First-principles data

- low-density a-InGaZnO4 (ρ = 5.24 g/cm³), hydroxyl's O at interstitial H (charge +1): LAK with a full core hole on r2SCAN geometries (remark: such values missed their lab check; a learned potential made the glass; some sites aren't minima in HSE06; some sites include a lasting rearrangement of the glass) centroid of the O K-edge absorption (over 528 to 548 eV, with 1 eV broadening, calibrated to ZnO's measured peak, mean over the 3 sites where it's bonded to 1 Ga and 1 Zn) 539.33 eV, centroid of the O K-edge absorption (over 528 to 548 eV, with 1 eV broadening, calibrated to ZnO's measured peak, mean over the 3 sites where it's bonded to 2 In and 1 Zn) 539.05 eV, centroid of the O K-edge absorption (over 528 to 548 eV, with 1 eV broadening, calibrated to ZnO's measured peak, mean over the 3 sites where it's bonded to 1 In and 1 Ga) 539.55 eV, centroid of the O K-edge absorption (over 528 to 548 eV, with 1 eV broadening, calibrated to ZnO's measured peak, mean over the 3 sites where it's bonded to 1 In and 2 Zn) 539.12 eV, shift of the onset of the O K-edge absorption (relative to the same atom without the defect, mean over 16 sites) 1.99 eV, shift of the onset of the O K-edge absorption (relative to the same atom without the defect, lowest of 16 sites) 1.26 eV
- amorphous multicomponent oxide with In, Ga and Zn cations in a mole ratio of 3:1:2, hydroxyl's O at interstitial H (charge +1): LAK with a full core hole on r2SCAN geometries (remark: such values missed their lab check; a learned potential made the glass; some sites include a lasting rearrangement of the glass) centroid of the O K-edge absorption (over 528 to 548 eV, with 1 eV broadening, calibrated to ZnO's measured peak, mean over 16 sites) 539.31 eV, centroid of the O K-edge absorption (over 528 to 548 eV, with 1 eV broadening, calibrated to ZnO's measured peak, lowest of 16 sites) 538.56 eV, centroid of the O K-edge absorption (over 528 to 548 eV, with 1 eV broadening, calibrated to ZnO's measured peak, highest of 16 sites) 539.73 eV, scatter (1σ) of the centroid of the O K-edge absorption (over 16 sites) 0.28 eV, centroid of the O K-edge absorption (over 528 to 548 eV, with 1 eV broadening, calibrated to ZnO's measured peak, mean over the 6 sites where it's bonded to 2 In and 1 Zn) 539.35 eV, centroid of the O K-edge absorption (over 528 to 548 eV, with 1 eV broadening, calibrated to ZnO's measured peak, mean over the 3 sites where it's bonded to 3 In) 539.18 eV